Calculated properties

crystal & system & functional & remark & thermochemical threshold energy at 0 K [eV] \\
\hline
Br⁻ + IrBr2⁺ ion-pair channel of gas-phase IrBr3 under electron impact & - & r2SCAN-D4//ωB97X-D3(BJ) & not checked against measurements; a ground state's spin is unsure & 8.38 \\
gas-phase dissociative ionization e⁻ + AlMe2(nBu) → AlMe2⁺ + nBu + 2 e⁻ & - & CCSD(T)//ωB97X-D3(BJ) & not checked against measurements & 9.54 \\
gas-phase dissociative ionization e⁻ + SiCl2(OEt) → SiCl(OEt) + Cl⁺ + 2 e⁻ & - & B2GP-PLYP-D3(BJ)//ωB97X-D3(BJ) & not checked against measurements & 15.57 \\
gas-phase dissociative ionization e⁻ + nPrCHO → CH3CH2CH2CO⁺ + H + 2 e⁻ & parent molecule: butanal & ωB97M-V//ωB97X-D3(BJ) & - & 10.34 \\